Computed values

## Sn4Se5S3 in Cm, (010) plane strained biaxially by +2%, remaining dimensions unchanged
HSE06@PBE results
calculated band gap E_g: 1.04 eV

## wurtzite AlN in P63mc, -1.5% uniaxial strain along [11-20]
GW (G0W0 from PBE) results
calculated band gap E_g: 5.75 eV
observed: unstrained AlN (wurtzite, P63mc): band gap 6.2 eV (298 K)